Calculations on a neutral vacant N site (VN) in Cr2AlN3 (space group P-3m1) (N-rich) with r2SCAN+rVV10 yield an E_f of 2.95 eV.
Calculations on a neutral vacant O site (VO) in Ta2Ti18O41 (space group C2) (O-rich) with r2SCAN+U yield an E_f of 1.06 eV.
Calculations on a neutral vacant Bi site (VBi) in FeBiBr4 (space group P4/nnc) (Bi-rich) with DFT (r2SCAN) yield an E_f of 0.63 eV.
With DFT (r2SCAN), we obtain for a neutral vacant Nb site (VNb) in SnNb3 (space group P4/mmm) (Nb-rich) an E_f of -0.57 eV.